The reaction HfCl4 → HfCl3* + Cl* at a full inhibitor layer of benzotriazole (bound by benzotriazole → C6H5N3*; 2.0 per nm²) on clean W(110) (1.48 nm² surface unit cell, gas-phase pressure of 10 Pa) was studied in transition-state theory on r2SCAN+rVV10 (remark: not checked against measurements; the product can fall back, so it assumes a further step that takes 1 s; with estimated vibrations), where its common logarithm of the net per-site reaction rate in s⁻¹ at 150 °C, competition from other reactions ignored equals 4.2, its common logarithm of the net per-site reaction rate in s⁻¹ at 250 °C, competition from other reactions ignored equals 3.8 and its common logarithm of the net per-site reaction rate in s⁻¹ at 350 °C, competition from other reactions ignored equals 1.3.
Within transition-state theory on r2SCAN+rVV10, the reaction O-H* + benzaldehyde → O-(benzaldehyde·H)* on amorphous SiO2 with 4.1 OH/nm² (1.45 nm² surface unit cell, gas-phase pressure of 10 Pa) (remark: this method missed its lab check on sticking probabilities; one patch of a glass that a learned potential made; the product can fall back, so it assumes a further step that takes 1 s; the slab has a lower form) is found to have a common logarithm of the net per-site reaction rate in s⁻¹ at 150 °C, competition from other reactions ignored of -6.3, a common logarithm of the net per-site reaction rate in s⁻¹ at 250 °C, competition from other reactions ignored of -7.5, a common logarithm of the net per-site reaction rate in s⁻¹ at 350 °C, competition from other reactions ignored of -8.7 and a common logarithm of the net per-site reaction rate in s⁻¹ at 450 °C, competition from other reactions ignored of -9.6.
The reaction SiMe3(NEt2) → C7H18NSi* + H* (by C-H scission; SiMe3(NEt2) = (diethylamino)trimethylsilane) on bare Ru(0001) (1.01 nm² cell, gas at 10 Pa) was studied in transition-state theory on r2SCAN+rVV10 (remark: this method missed its lab check on sticking probabilities; assumes that the H is carried off), where its common logarithm of the net per-site reaction rate in s⁻¹ at 150 °C, competition from other reactions ignored equals 4.3, its common logarithm of the net per-site reaction rate in s⁻¹ at 250 °C, competition from other reactions ignored equals 4.3, its common logarithm of the net per-site reaction rate in s⁻¹ at 350 °C, competition from other reactions ignored equals 4.2 and its common logarithm of the net per-site reaction rate in s⁻¹ at 450 °C, competition from other reactions ignored equals 4.1.
Within transition-state theory on rev-vdW-DF2//r2SCAN+rVV10, the reaction N-H* + Ru(tmm)(CO)3 → N-Ru(CO)3(tmm·H)* (Ru(tmm)(CO)3 = tricarbonyl(trimethylenemethane)ruthenium) at a full inhibitor layer of trichloro(propyl)silane (bound by Si(nPr)Cl3 + H* → SiC3H7Cl2* + HCl; 2.6 per nm²), less one molecule per cell, on amorphous Si3N4 with 4.3 NH2 and 4.3 NH per 100 Å² of surface (1.16 nm² surface unit cell, gas-phase pressure of 10 Pa) (remark: not checked against measurements; from a constrained structure, not a true saddle; its edge-sharing tetrahedra may be unusually reactive; one patch of a glass that a learned potential made; the product can fall back, so it assumes a further step that takes 1 s; the slab has a lower form; the true top may be higher; with estimated vibrations) is found to have a common logarithm of the net per-site reaction rate in s⁻¹ at 150 °C, competition from other reactions ignored of -25.0, a common logarithm of the net per-site reaction rate in s⁻¹ at 250 °C, competition from other reactions ignored of -22.9 and a common logarithm of the net per-site reaction rate in s⁻¹ at 350 °C, competition from other reactions ignored of -21.3.
Within transition-state theory on r2SCAN+rVV10, the reaction O-[C4H12NSi]* + Hf(MeCp)2Me2 → O-Hf(MeCp)2Me* + [C4H12NSi]Me (Hf(MeCp)2Me2 = dimethylbis(methylcyclopentadienyl)hafnium) at a full inhibitor layer of bis(dimethylamino)dimethylsilane (bound by SiMe2(NMe2)2 + H* → SiC4H12N* + C2H7N; 1.7 per nm²), less one molecule per cell, on amorphous HfO2 with 6.7 OH/nm² (1.19 nm² surface unit cell, gas-phase pressure of 10 Pa) (remark: not checked against measurements; an unconfirmed saddle; one patch of a glass that a learned potential made; other bonds change too; with estimated vibrations) is found to have a common logarithm of the net per-site reaction rate in s⁻¹ at 150 °C, competition from other reactions ignored of -23.2, a common logarithm of the net per-site reaction rate in s⁻¹ at 250 °C, competition from other reactions ignored of -19.1 and a common logarithm of the net per-site reaction rate in s⁻¹ at 350 °C, competition from other reactions ignored of -16.5.
Within transition-state theory on r2SCAN+rVV10, the reaction CHO2* + H* → H2 + CO2* at a full inhibitor layer of HCOOH (bound by HCOOH + OH* → CHO2* + H2O; 4.5 per nm²) on amorphous Al2O3 with 7.2 OH per nm² (1.11 nm² cell) (remark: this method missed its lab check on layers' densities and losses; a product that is written as adsorbed lies loose; one patch of a glass that a learned potential made; other bonds change too; the initial surface has a lower form; the loss may only thin the layer; the slab has a lower form; with estimated vibrations) is found to have a common logarithm of the net per-site reaction rate in s⁻¹ at 150 °C, competition from other reactions ignored of -10.6, a common logarithm of the net per-site reaction rate in s⁻¹ at 250 °C, competition from other reactions ignored of -6.0, a common logarithm of the net per-site reaction rate in s⁻¹ at 350 °C, competition from other reactions ignored of -2.9 and a common logarithm of the net per-site reaction rate in s⁻¹ at 450 °C, competition from other reactions ignored of -0.6.